Computed values

## amorphous HfO2 with 6.7 OH per nm², reaction Hf(NMe2)4 → HfC8H24N4(H)* (in which the surface's O-H bond parts, with what it took from the surface in brackets; Hf(NMe2)4 = tetrakis(dimethylamido)hafnium) at a full inhibitor layer of benzoic acid (bound by PhCOOH + OH* → C7H5O2* + H2O; 5.0 per nm²), less one molecule per cell,, 1.19 nm² cell
HSE06-D3(BJ)//r2SCAN+rVV10 results
remark: not checked against measurements; from a constrained structure, not a true saddle; one patch of a glass that a learned potential made
transition-state energy (relative to the separated reactants): 0.84 eV
activation barrier (from the adsorbed state): 1.65 eV